Simulation summary

| Compound | Symmetry | Theory | Remark | Result |
|---|---|---|---|---|
| Rb2NaIrCl6 | Fm-3m | PBEsol | - | Poisson's ratio (Hill average) 0.287; longitudinal speed of sound in a polycrystal 3.251 km/s; transverse speed of sound in a polycrystal 1.777 km/s; elastic Debye temperature 200.2 K |
| rhombohedral HgIn4Sb4S | #160 | CHGNet 0.3.0 (machine-learned potential) | without LO-TO splitting | highest zone-center phonon 212 cm-1 |
| tetragonal ZrHfRu | #107 | PBEsol | - | volume 18 Å³/atom |
| rhombohedral TlSiP | #160 | PET-OMAD-S (machine-learned potential) | - | elastic constant C44 25.93 GPa; Poisson's ratio (Hill average) 0.294; longitudinal speed of sound in a polycrystal 4.091 km/s; transverse speed of sound in a polycrystal 2.208 km/s; elastic Debye temperature 253.0 K |
| Cu3Au-type PtNi3 | - | PBEsol | - | formation energy -0.1 eV/atom |
| tetragonal MoAlN2 | #141 | r2SCAN+rVV10 | - | volume 9 Å³/atom |
| Ba2Mg2O2SeTe | P3m1 | r2SCAN+D3(BJ) | - | lowest optical phonon at the zone centre (negative if imaginary) 50.26 cm⁻¹; mean electronic relative permittivity 4.268; long-wavelength refractive index (mean over directions) 2.066; birefringence (extraordinary less ordinary index) -0.116 |
| orthorhombic LuPt | #63 | SG4 | - | density of states within about 0.2 eV of the Fermi level 0.625 states/eV per atom; mean Fermi velocity 5.092 10⁵ m/s; Drude plasma energy (mean over directions) 5.128 eV; resistivity times mean free path, ρλ (mean over directions) 11.41 10⁻¹⁶ Ω m² |